Calculated properties

H-decorated V_P near the In-terminated interface of Al2O3 on InP(001), d = 2.0 Å into InP, measured from interface 1 (Al2O3 on the upper, cation-terminated (001) face of InP); HISS (remark: one site in one model; a metastable level in HSE06; the passivant doesn't stay bonded at the defect; includes a wider rearrangement of the stack; its depth differs with its charge; the same calculation in HSE06 missed its lab check); +2/+1 CTL relative to the InP VBM 1.55 eV